Computed values

r²SCAN+rVV10 gives the etch step *Zr + *OH + HI(g) → *Zr-I + H2O(g) (HI turning OH into H2O) on hydroxylated monoclinic ZrO2(-111), with 4.5 bridging OH per nm² (1.33 nm² cell) a Zr-I distance in the product between the atoms that were meant to bond of 3.61 Å.